K4U3NpO12 (Im-3m) by r2SCAN+U → net moment 0.00 μB/atom
Zr3NiIrCuAl3 (P-6) by DFT-r2SCAN → nearest neighbours (Ni–Al) 2.46 Å, nearest neighbours (Cu–Al) 2.68 Å, nearest neighbours (Ir–Al) 2.71 Å, nearest neighbours (Zr–Ir) 2.75 Å
SrCoNiSi2 (I-4m2) by DFT-r2SCAN → field gradient Vzz (Si) 3.82 ×10²¹ V/m², field gradient's asymmetry (Si) 0.18
Sr2GaO3Br (P4/nmm) by r2SCAN+rVV10 → electrons per atom (filled shells, Br 4p) 5.7, band centre from the valence band top (filled shells, Br 4p) -1.84 eV
TmZnAl (P63/mmc) by DFT-r2SCAN → nearest neighbours (Zn–Al) 2.54 Å, nearest neighbours (Tm–Zn) 3.09 Å
C10H14INO3 (P-1) by r2SCAN+rVV10 → shear modulus 5.2 GPa, Young's modulus 13.5 GPa, Poisson ratio 0.31, density 1.94 g/cm³, hydrostatic bulk modulus 11.4 GPa, universal anisotropy index 3.2
LaIrPdSn2 (P4/nmm) by DFT-r2SCAN → mean Bader charge (La) 1.63 e, mean Bader charge (Ir) -1.56 e, mean Bader charge (Pd) -0.77 e, mean Bader charge (Sn) 0.35 e
C15H14INO (P21) by r2SCAN+rVV10 → nearest neighbours (C–H) 1.08 Å, nearest neighbours (C–O) 1.36 Å, nearest neighbours (C–N) 1.37 Å, nearest neighbours (C–C) 1.38 Å, nearest neighbours (C–I) 2.11 Å
Ba2Zn4SnSi3 (P-4m2) by DFT-r2SCAN → mean Bader charge (Ba) 1.22 e, mean Bader charge (Zn) 0.03 e, mean Bader charge (Sn) -0.27 e, mean Bader charge (Si) -0.76 e
Y2Pt6CuB (R-3m) by DFT-r2SCAN → mean Bader charge (Y) 1.88 e, mean Bader charge (Pt) -0.72 e, mean Bader charge (Cu) 0.12 e, mean Bader charge (B) 0.40 e
Pt2ZrIn (P63/mmc) by DFT-r2SCAN → nearest neighbours (Pt–In) 2.70 Å, nearest neighbours (Pt–Zr) 2.93 Å
Cr2MoO6 (P42/mnm) by r2SCAN+U → electrons per atom (filled shells, Cr 3d) 4.0, band centre from the valence band top (filled shells, Cr 3d) -2.45 eV, electrons per atom (filled shells, Mo 4d) 3.3, band centre from the valence band top (filled shells, Mo 4d) -5.33 eV, electrons per atom (filled shells, O 2p) 4.9, band centre from the valence band top (filled shells, O 2p) -3.73 eV